First-principles data

Q: What does r2SCAN+rVV10 give for Ir_n (n = 4) on an α-cristobalite SiO2(101) slab carrying 4.9 surface NH2 groups/nm² (lowest-energy structure lying parallel to the surface) (remark: may include a change of the surface itself; the surface is metastable, as it has a lower form)?
A: The shortest Ir-Ir distance in the cluster is 2.39 angstrom, the min. distance to a surface nitrogen atom is 2.09 angstrom, the overall charge state of the cluster from Bader charge analysis is -0.31 e, the total Hirshfeld spin moment of the cluster is 3.9 μ_B and the adhesion energy of the cluster to the support, without cluster relaxation energy (positive = attractive) is 4.23 eV.

Task: estimate the rev-vdW-DF2 result for Cl adatom on free-standing monolayer 2H-MoS2 (remark: not checked against measurements).
Answer: neutral defect formation energy referenced to Cl2 gas 0.43 eV

Q: What does r2SCAN+rVV10 give for wurtzite AlN co-doped with Mg (8.33% of cation sites) and Ge (8.33% of cation sites) (cell and ions relaxed to zero stress, single Al40Mg4Ge4N48 SQS cell)?
A: The (Z*_11 + Z*_22)/2 of N, mean, with axis 3 along c is -2.52 e and the mean Z*_∥(N), parallel to c is -2.67 e.

Task: estimate the scalar-relativistic r2SCAN result for an isolated pair of neutral Mg and Pb atoms (lowest electronic state found, relative to the separate atoms) (remark: not checked against measurements).
Answer: interatomic potential at 0.6 Å 830.0 eV, interatomic potential at 0.7 Å 499.3 eV, interatomic potential at 0.8 Å 316.0 eV and interatomic potential at 0.9 Å 203.5 eV

Task: estimate the r2SCAN result for Ge incorporated on the N sublattice in wurtzite GaN (total spin moment of 2 μB in the +1 charge state and 1 μB in the 0 charge state) (remark: such values missed their lab check).
Answer: energy released on relaxing charge state +1 from the equilibrium geometry of charge state 0 to its own 0.45 eV, Huang–Rhys factor in charge state +1, starting from the geometry of charge state 0 11, effective mode energy in charge state +1, one-dimensional +1/0 configuration coordinate 32 meV, energy released on relaxing charge state 0 from the equilibrium geometry of charge state +1 to its own 0.50 eV, Huang–Rhys factor in charge state 0, starting from the geometry of charge state +1 12 and effective mode energy in charge state 0, one-dimensional +1/0 configuration coordinate 34 meV

Task: estimate the r2SCAN+rVV10 result for the reaction SiH4(g) + Cl* → SiH3* + HCl(g) (exchange with a surface group; the two bonds swap partners) at a surface Si atom on Si(110) surface with Cl termination (1.25 nm² surface cell) (remark: not checked against measurements; includes the strain of a crowded layer).
Answer: forward reaction barrier from the adsorbed state 3.61 eV, transition state energy with respect to the isolated reactants 3.45 eV, reverse activation barrier measured from the adsorbed final state 2.97 eV and energetic span δE, max(E_j − E_i) with state j after state i, desorption included 3.61 eV

Q: What does CCSD(T)//ωB97X-D3(BJ) give for gaseous AgF2 (name: silver difluoride)?
A: The vertical ionization potential is 12.79 eV.

Q: What does r2SCAN give for HgY (Pm-3m) (r2SCAN-relaxed structure)?
A: The ρλ at constant λ is 12.6 ×10⁻¹⁶ Ω m².

Q: What does LAK on r2SCAN geometries give for an O atom (neighbours Zn at 1.88 Å (which has 4 O), In at 2.06 Å (5 O), In at 2.13 Å (6 O); 3.4 Å from the defect) at an O vacancy (charge +1; the missing O was bonded to 2 In and 1 Ga; nearest metals Ga at 1.3 Å, In at 1.9 Å, In at 2.7 Å, Ga at 3.3 Å and Zn at 3.6 Å) in low-density amorphous InGaZnO4 (5.53 g/cm³) (remark: not checked against measurements; a learned potential made the glass; this form is never the stable one in HSE06)?
A: The ¹⁷O a_iso is -31.5 MHz, the ¹⁷O hyperfine coupling A_xx (smallest-magnitude principal value) is -22.0 MHz, the principal ¹⁷O HFCC (middle in magnitude) is -22.1 MHz and the ¹⁷O HFC tensor principal value of greatest magnitude is -50.3 MHz.

Task: estimate the RPBE//rev-vdW-DF2 result for cleavage of a bond to Cl in SiCl2N(C(CH3)(NCH3))(CH3)* forming SiClN(C(CH3)(NCH3))(CH3)* and Cl* on δ-Ni2Si(100) with Ni termination (lattice constants b < a < c) (remark: not checked against measurements).
Answer: ΔE of reaction with adsorbates at infinite separation -0.29 eV

Q: What does r2SCAN+rVV10 give for w-AlN:Gd with Gd at 16.7% of cation sites ((0001) film, -3% biaxial strain, one Al40Gd8N48 SQS)?
A: The density ρ is 4.700 g/cm^3, the effective polar phonon frequency perpendicular to c is 614 cm⁻¹ and the effective polar phonon frequency (∥ c) is 557 cm⁻¹.

Q: What does optB86b-vdW on r2SCAN geometries give for vacancy-mediated Ti self-diffusion in Ti5Si3 (P6_3/mcm) (self-diffusion, rich conditions limited only by precipitation of the pure elements or spontaneous vacancies, not by secondary compounds) (remark: the same calculation in r2SCAN missed its lab check; diffusion in real samples may be far faster)?
A: The Q with thermal equilibrium vacancies (Ti-rich limit) is 5.57 eV and the Q with thermal equilibrium vacancies (Si-rich limit) is 4.33 eV.